First-principles data

CuAl2-type FeGe₂, (100) surface plane, 5.8 Å film
functional: r²SCAN
remark: doubtful
density of states within about 0.2 eV of the Fermi level: 0.435 states/eV per atom
spin polarisation near the Fermi level: -32.64 %

tetragonal AuCu₃ intermetallic in #139, (100) surface plane, 7.4 Å film
functional: GGA-PBEsol
remark: doubtful
density of states within about 0.2 eV of the Fermi level: 0.324 states/eV per atom

orthorhombic La₃B₄ (lanthanum boride) in #71, (100) surface plane, 4.8 Å film
functional: GGA-PBEsol
density of states within about 0.2 eV of the Fermi level: 0.655 states/eV per atom

tetragonal LaPd₄In₂ intermetallic in #139
functional: optB86b-vdW
density of states within about 0.2 eV of the Fermi level: 0.465 states/eV per atom

trigonal HfTiInN (hafnium titanium indium nitride) in #164
functional: GGA-PBEsol
density of states within about 0.2 eV of the Fermi level: 0.406 states/eV per atom
shear modulus (Hill average): 98.91 GPa
Young's modulus (Hill average): 243.9 GPa
elastic constant C11: 288.6 GPa
elastic constant C12: 87.11 GPa
elastic constant C13: 87.28 GPa

tetragonal Np₂Pt₂In intermetallic in #127
functional: r²SCAN+SOC
density of states within about 0.2 eV of the Fermi level: 0.940 states/eV per atom
largest spin moment on one atom: 3.455 μB
largest orbital moment on one atom, in size: 1.534 μB

monoclinic CoCr₂Te₄ (cobalt chromium telluride) in #12
functional: r²SCAN
density of states within about 0.2 eV of the Fermi level: 0.319 states/eV per atom
spin polarisation near the Fermi level: 23.49 %
largest spin moment on one atom: 3.339 μB

orthorhombic InAu₃Sn intermetallic in #59, (100) surface plane, 5.5 Å film
functional: GGA-PBEsol
remark: doubtful
density of states within about 0.2 eV of the Fermi level: 0.450 states/eV per atom

orthorhombic Ti₂AlO₅ (titanium aluminum oxide) in #63, (001) surface plane, 4.8 Å film
functional: optPBE-vdW
density of states within about 0.2 eV of the Fermi level: 0.561 states/eV per atom

rhombohedral Ga₂S₂Te in #166, freestanding sheet, 2 layers
functional: LDA (VWN)
density of states within about 0.2 eV of the Fermi level: 0.248 states/eV per atom

Ca3ZnAl3Sn2 in P-62m, (10-10) surface, 12.6 Å film
functional: GGA-PBEsol
density of states within about 0.2 eV of the Fermi level: 0.401 states/eV per atom

Hf3GaN in Cmcm, (110) surface, 9.5 Å film
functional: HSE
density of states within about 0.2 eV of the Fermi level: 0.519 states/eV per atom

Pt in Fm-3m, (111) surface, 9.0 Å film
functional: HSE
density of states within about 0.2 eV of the Fermi level: 1.211 states/eV per atom

tetragonal V₂In intermetallic in #139, (110) surface plane, 8.9 Å film
functional: HSE
density of states within about 0.2 eV of the Fermi level: 0.612 states/eV per atom

ScPd5Ag2 in I4/mmm
functional: r²SCAN
remark: doubtful
density of states within about 0.2 eV of the Fermi level: 0.467 states/eV per atom

Fe2Pt4Pd3 in C2/m
functional: r²SCAN
density of states within about 0.2 eV of the Fermi level: 0.740 states/eV per atom
spin polarisation near the Fermi level: -33.13 %
largest spin moment on one atom: 3.438 μB